- TaBO4 (I41/amd): G0W0@r2SCAN smallest direct energy gap from single-shot GW with r²SCAN orbitals and eigenvalues 5.66 eV, offset of the smallest direct gap above the band gap in G0W0 starting from r2SCAN 0.04 eV